According to r2SCAN meta-GGA, CdBeHg₂Te₄ in I4̄2m has a θD from the mean sound velocity of 173.0 K.
At the SevenNet-0 (machine-learned potential) level, Ba₃NbSn₂O₉ in P3̄m1 shows a θD from the mean sound velocity of 436.3 K.